{"compound": "2H-tungsten(IV) selenide", "system": "N-N pair (NSe–NSe), 2H structure, lattice parameters fixed at measured values, net charge 0", "method": "r2SCAN", "q_Bader(W) for one atom 1.2 Å from the defect center [e]": 1.55, "mean Bader charge on 2 W atoms at 2.6 Å from the defect centre [e]": 1.31, "mean Bader charge on 2 Se atoms at 2.8 Å from the defect centre [e]": -0.55, "mean Bader charge on 2 Se atoms at 3.2 Å from the defect centre [e]": -0.52, "mean Bader charge on 2 W atoms at 3.4 Å from the defect centre [e]": 1.33, "mean Bader charge on 4 Se atoms at 4.3 Å from the defect centre [e]": -0.56}